## high quartz (SiO2)
MACE-MPA-0 (machine-learned potential) results
ΔE relative to P41212: 12.18 meV/atom